Calculated properties

formula & symmetry & system & expt. & theory & result \\
\hline
VMnGa & No. 107 & - & - & r2SCAN meta-GGA & lowest ω_opt(Γ) (< 0 if imaginary) 195.2 1/cm \\
InSbSSe2 & P3m1 & +3% shear strain between [11-20] and [1-100] & - & DFT-LDA & lowest ω_opt(Γ) (< 0 if imaginary) 39.99 1/cm \\
ringwoodite (Mg2SiO4) & - & - & Mg2SiO4 (forsterite, Pnma): refractive index = 1.66 (at 589 nm), size of the birefringence = 0.035 (at 589 nm, gamma minus alpha) & r2SCAN+D3(BJ) & lowest ω_opt(Γ) (< 0 if imaginary) 213.2 1/cm; mean high-frequency relative permittivity 2.896; n_∞ (orientational average) 1.702; birefringence (n_e − n_o) 0.000 \\
SnGe5 & No. 156 & - & - & GFN1-xTB (tight binding) & lowest ω_opt(Γ) (< 0 if imaginary) 36.77 1/cm \\